Calculated properties

HSEsol run on BaYSbS4 in Pnma finished: computed direct gap Eg^dir = 2.26 eV, computed band gap with SOC = 2.06 eV, density = 4.45 g/cc, E_compound − E_competing phases = 38 meV per atom
r2SCAN+rVV10 run on HgH2PO4 in P21/c finished: density = 5.08 g/cc, E_compound − E_competing phases = 14 meV per atom, cohesive energy = 4.07 eV per atom; vs lab value: density = 4.7 g/cm³ (single crystal)
HSE06 run on Gd2W2MoO12 in P212121 finished: mean atomic volume = 23.2 Å³ per atom
r2SCAN run on ZnBe₃Te₄ in Cm, monoclinic finished: mean atomic volume = 24.1 Å³ per atom
r2SCAN run on (202̄1)-oriented Ti₃Si surface in P6₃/mmc, hexagonal finished: E_surf = 2.01 J/m^2
r2SCAN run on Ba3La4O9 in R3 (remark: without LO-TO splitting) finished: top zone-centre optical mode = 595 1/cm
r2SCAN run on Y₄P₂S in R3̄m, rhombohedral finished: mean atomic volume = 24.6 Å³ per atom
r2SCAN run on (112̄0)-oriented SrTa₄O₁₁ surface in P6₃22, hexagonal finished: IP = 7.07 eV
HSE06 run on SiN₂S₃O₁₄ in P321, trigonal finished: computed direct gap Eg^dir = 3.03 eV
r2SCAN+rVV10 run on As2Se5 in Ama2 finished: modulus of rigidity = 7 GPa, modulus of elasticity in tension = 18 GPa
r2SCAN+rVV10 run on (101̄4)-oriented ZnSn₇O₈ surface in R3, rhombohedral finished: E_surf = 0.47 J/m^2
perturbation theory (r2SCAN) run on Cu3AsS3 in R3c, temperature: 600, bands: hse06, carriers: electrons, doping: 19 finished: ion-clamped dielectric constant passed to AMSET = 9.9